1. NiMo2O7 in P21: r2SCAN cell volume per atom 11.2 Å3/atom
2. Ir6Mn6V in Cmmm: r2SCAN cell volume per atom 14.0 Å3/atom
3. CrAgTl2F6 in Fm-3m: PBE cell volume per atom 16.9 Å3/atom
4. CrMn2O6 in P42/mnm: r2SCAN cell volume per atom 9.2 Å3/atom